First-principles data

Crystal	Space group	Functional	Remark	Average electronic part of the relative permittivity	Directionally averaged lattice thermal conductivity κ_L at 300 K [W/mK]	Phonon thermal conductivity κ_ph in the plane normal to c at 300 K [W/mK]	Mean κ_lat of the monoisotopic crystal at T = 300 K [W/mK]	Mean long-wavelength refractive index
MgHgZn2S4	P3m1	PBEsol	doubtful	6.300	3.642	4.778	3.746	2.510